Computed values

crystal; space group; system; theory; remark; surface energy [J/m²]
rhombohedral Cs₂Pt₂In(0001) surface; R-3m, #166; -; r2SCAN+rVV10; -; 0.10
SrIn2P2; P63/mmc; (10-11) surface; r2SCAN+rVV10; may be polar; 0.95
orthorhombic Cu₂ZnGeSe₂S₂(010) surface; Pmn2₁, #31; -; r2SCAN; -; 0.21
tetragonal Zr₁₁Ge₅O₃₂(110) surface; P-4, #81; -; r2SCAN; -; 1.55
monoclinic MgNiIr₅CdB₂(10-1) surface; P2/m, #10; spin-unpolarized; r2SCAN; -; 2.08
triclinic Ca₈Mn₁₅CoP₁₆(11-1) surface; P1, #1; -; r2SCAN; may be polar; 1.16
rhombohedral Sb₈Te₃(01-15) surface; R-3m, #166; -; r2SCAN+D4; -; 0.44
tetragonal MnFe₂Co(100) surface; I4/mmm, #139; -; r2SCAN; -; 2.50
hexagonal YRh₃(10-11) surface; P6₃/mmc, #194; -; r2SCAN; -; 2.02
rhombohedral ScHf₄N₅(10-17) surface; R-3m, #166; -; r2SCAN; -; 1.81
Ti6Ru6OsAl; C2/m; (331) surface; r2SCAN; -; 3.05
orthorhombic SrZn₁₂(001) surface; Ima2, #46; -; r2SCAN; -; 0.79
CaMgCl4; P2/m; (001) surface; r2SCAN+rVV10; -; 0.40
triclinic Na₂₂Sb₇S₃₁(001) surface; P1, #1; -; r2SCAN; perhaps lowered by a distortion; 0.23
rhombohedral Al₄C₃(10-14) surface; R-3c, #167; -; r2SCAN; -; 0.77
Y2AlSi2; Immm; (121) surface; r2SCAN; -; 1.19
monoclinic Cu₂Te₃(001) surface; C2/m, #12; -; rev-vdW-DF2; -; 0.37
Ba2HfTe4; Pbam; (201) surface; r2SCAN+rVV10; -; 0.37
thiogallate-type CdAl₂Se₄(102) surface; -; -; r2SCAN+rVV10; -; 0.71
rhombohedral Ca₃MgCdSb₂Te₂(10-17) surface; R3m, #160; -; r2SCAN+rVV10; -; 0.49
rhombohedral Ta₃C(10-17) surface; R-3m, #166; -; r2SCAN; -; 2.87
hexagonal CsTaWN₄(11-20) surface; P6₃, #173; -; r2SCAN+rVV10; -; 1.47
triclinic Tl₄SiCS₆(110) surface; P-1, #2; -; r2SCAN+rVV10; -; 0.29
tetragonal Ba₅BeB₂N₆(100) surface; I4/mmm, #139; -; r2SCAN+rVV10; may be polar; 1.35
hexagonal Hf₆Sn₃C₄(0001) surface; P-6m2, #187; -; PBEsol; -; 0.80
cubic CuReO₄(111) surface; Fd-3m, #227; -; r2SCAN+U+rVV10; -; 0.27
hexagonal NaMgPt₆Ag₂B₂(10-10) surface; P6/mmm, #191; -; r2SCAN; -; 1.36
triclinic Cs₅In(CN₂)₃(10-2) surface; P1, #1; -; r2SCAN; may be polar; 0.22
pyrochlore Lu2Ti2O7; Fd-3m; (111) surface; r2SCAN; may be polar; 1.54
hexagonal ordered In₀.₅Ga₀.₅Te(0001) surface; P6₃mc, #186; -; r2SCAN; -; 0.03
monoclinic Bi₃Mn₂SbSeS₇(10-3) surface; P2₁/m, #11; -; r2SCAN+rVV10; -; 0.52
orthorhombic AgAsO₂F₂(131) surface; Cmmm, #65; -; r2SCAN; -; 0.34